First-principles data

NCCN adsorbed on Ru(0001) by rev-vdW-DF2 -> d_min(C–Ru), adsorbate C to surface Ru 2.19 Å, d_min(N–Ru), adsorbate N to surface Ru 2.04 Å, largest N-C bond length inside the adsorbate 1.38 Å, intra-adsorbate C–C bond length 1.41 Å